Simulation summary

Task: estimate the r2SCAN+rVV10 result for (cyclopentadienyl)tris(dimethylamido)hafnium adsorbed on a full inhibitor layer of benzaldehyde (bound by benzaldehyde → C7H5O* + ½ H2; 2.5 per nm²), less one molecule per cell, on clean ruthenium (0001) surface (supercell area of 1.57 nm²).
Answer: shortest distance from the molecule's H to an inhibitor's O 2.21 Å, height of the precursor's Hf above the undisturbed layer's top heavy atom 3.2 Å and net Bader charge of the adsorbed molecule 0.00 e

Q: What does r2SCAN+rVV10 give for tetrakis(dimethylamido)hafnium adsorbed on a full inhibitor layer of acetic acid (bound by AcOH → C2H3O2* + ½ H2; 7.4 per nm²) on clean tungsten (110) surface (supercell area of 1.48 nm²)?
A: The shortest distance from the molecule's H to an inhibitor's O is 2.40 Å, the height of the precursor's Hf above the undisturbed layer's top heavy atom is 4.4 Å and the net Bader charge of the adsorbed molecule is 0.00 e.

Q: What does r2SCAN+rVV10 give for dimethylbis(methylcyclopentadienyl)hafnium adsorbed on a full inhibitor layer of acetic acid (bound by AcOH + OH* → C2H3O2* + H2O; 3.4 per nm²), less one molecule per cell, on non-crystalline SiO2 with 4.1 surface OH groups per square nanometer (supercell area of 1.45 nm²) (remark: one patch of a glass that a learned potential made; the slab has a lower form)?
A: The shortest distance from the molecule's H to an inhibitor's O is 2.35 Å, the height of the precursor's Hf above the undisturbed layer's top heavy atom is 1.3 Å and the net Bader charge of the adsorbed molecule is 0.02 e.

Q: What does r2SCAN+rVV10 give for bis(acetylacetonato)dioxomolybdenum adsorbed on a full inhibitor layer of acetylacetone (enol) (bound by Hacac + NH2* → C5H7O2* + NH3; 3.4 per nm²) on amorphous Si3N4 with 4.3 NH2 and 4.3 NH per nm² (1.16 nm² cell) (remark: crowded by its periodic images; one patch of a glass that a learned potential made; the slab has a lower form)?
A: The shortest distance from the molecule's H to an inhibitor's O is 2.40 Å, the height of the precursor's Mo above the undisturbed layer's top heavy atom is 1.6 Å and the net Bader charge of the adsorbed molecule is -0.02 e.